Calculated properties

r²SCAN+rVV10 gives TmLiTe₂(10-13) in #164 a surface energy γ of 0.5 J/m^2.